Computed values

CuRhTeO$_6$ (space group P$\bar{3}$1c) was studied in hybrid DFT (HSE06), where its largest sphere-integrated Cu moment magnitude equals 0.83 μ_B and its largest sphere-integrated Rh moment magnitude equals 0.58 μ_B.